D019 trititanium aluminide, W atom occupying an Al lattice site (W_Al), substitution level 1/6 by MS1 (remark: doubtful: it includes the strain energy of another functional's geometry) => substitution energy E_sub 1.98 eV